PbO (lead monoxide) (#19) by r2SCAN -> electron effective mass along the c axis 0.47 m0, electron effective mass along b 0.63 m0, electron effective mass along a 0.93 m0
Cs2RbAg3Bi2 (R-3m) by r2SCAN+rVV10 -> electron effective mass in the ab plane 0.28 m0, electron effective mass along the c axis 1.3 m0